With rev-vdW-DF2, we obtain for atomic I adsorbed on Ru(0001) precovered with 5.9 CH3 per nm² (1.02 nm² cell) a shortest I–Ru bond length between adsorbate and surface of 2.74 Å.